First-principles data

Calculations on the band of the O-H stretch of OH bonded to Hf (the 3rd highest in wavenumber of 3 such; one mode per cell) at the reacting site before the step Hf-O-H* + ZnEt2 → Hf-O-ZnEt* + C2H6 (earlier: HfCl4 binds at O-H and loses Cl as HCl, then H2O replaces the grafted group's Cl with OH, releasing HCl (three times)) on α-cristobalite SiO2(101) surface with 4.9 single silanol groups per nm² (1.6 nm² supercell) with PBEsol (remark: such values missed their lab check in r2SCAN+rVV10) yield a ν̃_harm of 3709 cm^-1.